Hf₃SSe₂Te₃ (R3), freestanding sheet, 1 ML by BEEF-vdW -> energy of cleavage 0.2 J/m^2
(101̄0) MgIrGe surface (P6̄2m), film thickness 11.4 Å by DFT (r2SCAN) -> work function 4.1 eV